DFT results

Q: What does HSE06 on r2SCAN geometries give for an O atom (bonded to 1 In and 2 Ga; 3.10 Å from the defect) at an O vacancy holding two H (charge 0; as two H on metals; the missing O was bonded to 2 In and 2 Zn; nearest metals In at 1.9 Å, In at 2.2 Å, Zn at 2.3 Å, Zn at 2.3 Å and Ga at 3.4 Å) in a-InGaZnO$_4$ (low density, 5.24 g/cc) (remark: such values missed their lab check; a learned potential made the glass)?
A: The electric quadrupole coupling constant C_Q of the O-17 nucleus is 5.27 MHz.